Computed values

hexagonal TaTiTe4 (#194)
functional: r2SCAN+rVV10
largest atomic moment: 0.41 μB
magnetisation: 0.05 T
size of the spin polarisation at Fermi level: 14 %
lead of parallel spins over the best other order: 1 meV per magnetic atom